Simulation summary

When a Zn atom (neighbours O at 1.91, 1.96, 1.98 and 2.01 Å; nearest metal Zn at 2.86 Å; 3.26 Å from the defect) at interstitial H (charge 0; as H on metal; nearest metals Ga at 1.8 Å, Ga at 2.5 Å, Zn at 2.7 Å, Zn at 3.1 Å and Zn at 3.3 Å) in amorphous oxide with a metal composition of In:Ga:Zn = 1:3:6 is calculated with LAK on r²SCAN geometries (remark: a learned potential made the glass; the isotropic part lacks core polarization; this form is never the stable one in HSE06), the isotropic value of the ⁶⁷Zn hyperfine A tensor is -9.1 MHz, the smallest-magnitude principal value of the ⁶⁷Zn hyperfine tensor is -7.6 MHz, the zinc-67 principal hyperfine parameter A of intermediate magnitude is -9.2 MHz and the principal ⁶⁷Zn hyperfine coupling constant of largest magnitude is -10.5 MHz.

We ran HSE06 on r²SCAN geometries on a Zn atom (neighbours O at 1.93, 1.94, 1.96 and 1.97 Å; nearest metal Zn at 2.78 Å; 4.0 Å from the defect) at an O vacancy (charge +1; the missing O was bonded to 1 Ga and 3 Zn; nearest metals Zn at 2.0 Å, Zn at 2.1 Å, Zn at 2.3 Å, Zn at 3.0 Å and Ga at 3.0 Å) in a-GaZnO (Ga:Zn = 1:2) (remark: not checked against measurements; a learned potential made the glass; the isotropic part lacks core polarization; this form is never the stable one in HSE06) and found that its isotropic value of the ⁶⁷Zn hyperfine A tensor is -8.5 MHz, its smallest-magnitude principal value of the ⁶⁷Zn hyperfine tensor is -8.1 MHz, its zinc-67 principal hyperfine parameter A of intermediate magnitude is -8.4 MHz and its principal ⁶⁷Zn hyperfine coupling constant of largest magnitude is -9.0 MHz.

When a Zn atom (neighbours O at 1.88, 1.96 and 2.00 Å; nearest metal In at 3.02 Å; 2.09 Å from the defect) at an O vacancy (charge +1; the missing O was bonded to 1 In and 2 Zn; nearest metals Zn at 2.1 Å, Zn at 2.2 Å, In at 2.2 Å, Zn at 3.5 Å and In at 5.0 Å) in amorphous InGaZnO4 of low density (5.24 g/cm³) is calculated with LAK on r²SCAN geometries (remark: not checked against measurements; a learned potential made the glass; the isotropic part lacks core polarization; this form is never the stable one in HSE06), the isotropic value of the ⁶⁷Zn hyperfine A tensor is 18.6 MHz, the smallest-magnitude principal value of the ⁶⁷Zn hyperfine tensor is 13.6 MHz, the zinc-67 principal hyperfine parameter A of intermediate magnitude is 18.4 MHz and the principal ⁶⁷Zn hyperfine coupling constant of largest magnitude is 23.8 MHz.

We ran LAK on r²SCAN geometries on a Zn atom (neighbours O at 1.95, 1.95 and 2.05 Å; nearest metal Ga at 2.64 Å; 4.6 Å from the defect) at an O vacancy holding one H (charge 0; as H on metal; the missing O was bonded to 2 Ga and 2 Zn; nearest metals Zn at 1.9 Å, Zn at 2.0 Å, Ga at 2.4 Å, Ga at 2.4 Å and Zn at 3.1 Å) in amorphous Ga-Zn oxide (Ga:Zn = 1:1) (remark: not checked against measurements; a learned potential made the glass; the isotropic part lacks core polarization; this form is never the stable one in HSE06) and found that its isotropic value of the ⁶⁷Zn hyperfine A tensor is 185 MHz, its smallest-magnitude principal value of the ⁶⁷Zn hyperfine tensor is 176 MHz, its zinc-67 principal hyperfine parameter A of intermediate magnitude is 176 MHz and its principal ⁶⁷Zn hyperfine coupling constant of largest magnitude is 204 MHz.